At the HSEsol level, B₅P₃Sb₂ (R3m) (+2% isotropic strain within the (0001) plane) shows a theoretical energy gap of 0.8 eV.
According to GW (G0W0 from LDA), Ca₃STe₂ (P3̄m1) has a theoretical energy gap of 2.7 eV.
According to HSE12, Li₄CaSb₂ (R3̄m) has a theoretical energy gap of 1.4 eV.
According to HSE06, Ba₂Zn₂AsSbF₂ (P4mm) has a theoretical energy gap of 0.6 eV.
According to r2SCAN, HfZrCo₂Zn (Imm2) (uniaxial strain ε = +2.25% along [010]) has a theoretical energy gap of 0.0 eV.
At the HSE03 level, La₃GaC (Pm3̄m) (keeping the Gd₃GaC lattice) shows a theoretical energy gap of 0.0 eV.
According to HSE06, Ba2SrRuS6 (R-3) (remark: not the ground state) has a theoretical energy gap of 0.0 eV.
At the HSE06 level, Ba₃PtAu₂As₃ (R32) shows a theoretical energy gap of 0.0 eV.
At the HSEsol level, CaAl₂B₂O₇ (R32) shows a theoretical energy gap of 6.4 eV.
According to HSE06, Sb2AsBi9 (P1) has a theoretical energy gap of 0.0 eV.
At the WC level, SnSiGe2 (P-4m2) (at 2 GPa) (remark: doubtful: the gap is so narrow that the bands may be crossed or inverted) shows a theoretical energy gap of 0.0 eV.
According to r²SCAN+D3(BJ), ordered Hf₀.₈Ti₀.₂S₁.₂Se₀.₈ (P3m1) (uniaxial strain ε = +1% along [11̄00]) has a theoretical energy gap of 0.5 eV.
At the OFR2 level, ordered Ca₂Sb₀.₅As₀.₅ (P4/mmm) shows a theoretical energy gap of 0.0 eV.
At the LDA level, Sb₆O₈S (R3̄) shows a theoretical energy gap of 1.7 eV.
According to PBE0, CdBiO2Cl (P21/m) has a theoretical energy gap of 4.8 eV.
According to r2SCAN, Na₃In₂GaO₆ (P3̄1m) (uniaxial strain ε = +2% along [0001]) has a theoretical energy gap of 2.8 eV.
According to PBEsol+D3, ordered Mg₀.₅Zn₀.₅Se₀.₅Te₀.₅ (R3m) (-0.8% isotropic strain within the (0001) plane) has a theoretical energy gap of 1.5 eV.
At the PBEsol level, ordered MgScMo₀.₅W₀.₅O₄ (C2/m) (uniaxial strain ε = +0.75% along [010]) (remark: not the ground state) shows a theoretical energy gap of 0.0 eV.
According to HSE06, GaB2N2P (I-4m2) (-1.5% biaxial strain in the (110) plane) has a theoretical energy gap of 1.8 eV.
According to TASK, ordered AlP₀.₇₅As₀.₂₅ (P4̄m2) (-1% isotropic strain within the (001) plane) has a theoretical energy gap of 2.2 eV.
At the PBEsol level, TiPd₃Au₂ (Cmmm) shows a theoretical energy gap of 0.0 eV.
At the HSE12s level, ZrIn2Ga (P4/mmm) shows a theoretical energy gap of 0.0 eV.
According to vdW-DF2, ScOI (C2/m) has a theoretical energy gap of 1.8 eV.
At the HSEsol level, InGa6As5Sb2 (Imm2) (+1% biaxial strain in the (001) plane) shows a theoretical energy gap of 0.6 eV.